Computed values

orthorhombic SrCaAsI (space group Pmm2) by r2SCAN+D3(BJ)-ATM → mean high-frequency relative permittivity 4.436, mean long-wavelength refractive index 2.106
rock-salt GaN by DFT-PBEsol → mean high-frequency relative permittivity 7.828, mean long-wavelength refractive index 2.798, double refraction (n$_{e}$ − n$_{o}$) 0.000; vs experiment: GaN (P63mc): electronic permittivity = 5.3, refractive index = 2.29 (300 K, infrared)